Formula & Space group & Case & Method & Remark & Result & experimental value \\
\hline
rhombohedral KNaSr2Cl6 & R3 & biaxially strained by -2.4% in the (10-10) plane & r2SCAN meta-GGA & doubtful & orientationally averaged effective hole mass (harmonic average) 1.585 m0 & - \\
Heusler FeCo2Ge & - & - & mBEEF & - & net magnetic moment μ 1.50 μB/atom & saturation moment per atom 1.48 μB (Heusler) \\
CrFe5Ni & R3m & - & r2SCAN meta-GGA & doubtful & DOS near EF (about ±0.2 eV) 0.971 states/eV per atom; spin polarization around the Fermi energy -43.97 %; highest spin magnetic moment among all atomic sites 2.974 μ_B & - \\
rhombohedral FrCs2Ag3Sb2 & R-3m & - & PET-MAD-S 1.6 (machine-learned potential) & - & bulk modulus B 17 GPa & - \\
Sr4CuAuBi2 & P4/mmm & - & GGA-PBEsol & - & formation energy -0.66 eV/atom & - \\
trigonal RhCo4Ni & P3m1 & - & MACE-MPA-0 (machine-learned potential) & - & G_VRH 97.32 GPa; Young's modulus (Voigt–Reuss–Hill average) 251.7 GPa; single-crystal elastic constant C11 356.3 GPa; single-crystal elastic constant C12 149.5 GPa; single-crystal elastic constant C13 111.7 GPa; single-crystal elastic constant C33 367.7 GPa & - \\
Y2Co4Si3P & P4mm & spins alternating (101) planes & GGA-PBEsol & - & net magnetic moment μ 0.00 μB/atom & - \\
TaCu2Al5 & I4/mmm & - & SCAN+rVV10 & - & DOS near EF (about ±0.2 eV) 0.359 states/eV per atom & - \\
orthorhombic Ga5Al3P8 & Amm2 & -2% [001] uniaxial strain & GFN1-xTB (tight binding) & - & average volume per atom 21.9 Å^3/atom & - \\
triclinic Y4N2STeSe & P-1 & P-1 chemical order, 60% hetero-pairs & r2SCAN meta-GGA & - & energy relative to the ordered Cm structure 5.374 meV/atom & - \\
ZrMo2SiC4 & P3m1 & - & MACE-MPA-0 (machine-learned potential) & - & formation energy 0.15 eV/atom & - \\
SrMnIn3 & Pm-3m & - & SevenNet-l3i5 (machine-learned potential) & - & G_VRH 7.10 GPa; Young's modulus (Voigt–Reuss–Hill average) 19.47 GPa; Γ-point frequency of the computational cell's topmost phonon branch 173.8 cm-1; Voigt-Reuss-Hill Poisson ratio ν_VRH 0.372; longitudinal wave velocity of the polycrystalline aggregate 2.434 km s⁻¹; aggregate shear-wave velocity VS 1.098 km s⁻¹ & - \\